Calculated properties

* rhombohedral GaIn₆N₇ in R3̄, neutral interstitial hydrogen atom (Hᵢ), 28-atom supercell: r²SCAN+D4+SOC computed widest gap near the Fermi level 0.500 eV, computed gap between filled and empty levels 0.000 eV
* orthorhombic HfCuTlSe₃ in Cmcm, neutral hafnium self-interstitial (Hfᵢ), 36-atom supercell: HSE computed widest gap near the Fermi level 0.888 eV